DFT results

* substitutional Sr_Hf defect at the (010) 180° domain wall of Pca2_1 Hf0.5Zr0.5O2, tetragonal distortion pattern retained, polar layers in registry, alternating (001) cation planes, q = -2, defect at fractional coordinates (0, 0, 0) of the nonpolar parent, 53 Å² of wall per defect: r2SCAN+rVV10 distance from Sr to its nearest bonded neighbour at the lowest-energy domain-wall site 2.32 Å, Bader charge of Sr at its most stable site at the domain wall 1.58 e, shortest bond distance around Sr in the more stable domain 2.27 Å, QB(Sr), lower-energy domain 1.58 e
* substitutional Sr_Hf defect at the (010) 180° domain wall of Pca2_1 HfO2, tetragonal order reversed and polar layers in registry across the DW (local Pbca structure), defect charge -2, site (0, 0, 0) of the nonpolar reference cell, 1 defect/53 Å² of DW: r2SCAN+rVV10 distance from Sr to its nearest bonded neighbour at the lowest-energy domain-wall site 2.27 Å, Bader charge of Sr at its most stable site at the domain wall 1.58 e, shortest bond distance around Sr in the more stable domain 2.26 Å, QB(Sr), lower-energy domain 1.58 e